First-principles data

At the MACE-MPA-0 (machine-learned potential) level, KScIn2Br6 (R3) (R3 order with 60% unlike pairs) (remark: doubtful: a label or description may not fit the structure that was computed) shows an energy relative to the R3 order with 100% unlike pairs of -0.714 meV/atom.